First-principles data

crystal	space group	case	method	remark	change in the relaxed work of separation per Pb atom (its segregation energy from the crystal to the new surface, negative if it embrittles) [eV]	relative change in the relaxed work of separation (from the pure crystal's) [%]
Rh	No. 225	cleavage fracture on a (111) plane decorated with Pb_Rh substitutional defects, 4.0 Pb per nm² or 1 per 4 primitive cells of the plane, neutral cell, cut between atomic planes 2.19 Å apart	RPBE on rescaled r²SCAN geometries	the same calculation in r2SCAN missed its lab check; may be of another magnetic state	-2.13	-36.3